First-principles data

β-silicon nitride, substitutional C impurity at the N site (C_N), N 2c site on the threefold axis, -1 charge state by HSE06 -> separation between the carbon atom and each of its 3 nearest silicon atoms 1.73 angstrom, C–Si stretching force constant for the 3 nearest Si neighbors 22.5 eV/Å²